First-principles data

fivefold-coordinated site on the α-AlF<sub>3</sub> (01-12) surface, reaction Al* + 3 F* + Al(CH3)3(g) → Al vacancy + AlF2(CH3)(g) + AlF(CH3)2(g) at a top Al atom (originally bonded to 5 F), 1.92 nm² cell
functional: rev-vdW-DF2//r2SCAN+rVV10
remark: r2SCAN+rVV10 missed its lab check on which materials etch
overall reaction energy, normalized per atom removed: 4.32 eV

O⁺ fragment ion production via e⁻ + ReO<sub>2</sub>(NH<sub>2</sub>) → ReO(NH<sub>2</sub>) + O⁺ + 2e⁻ in the gas phase
functional: ωB97M-V//ωB97X-D3(BJ)
remark: not checked against measurements
thermochemical onset at 0 K: 20.84 eV